First-principles data

1. ordered In0.5Ga0.5S0.5Se0.5 in Cm, -2.25% equibiaxial strain in (001), other strain components zero: HSE06+D3(BJ) computed smallest direct gap 2.586 eV
2. Ca4PCl5 in C2/m, under uniaxial strain of +2% in the [100] direction: WC computed smallest direct gap 1.893 eV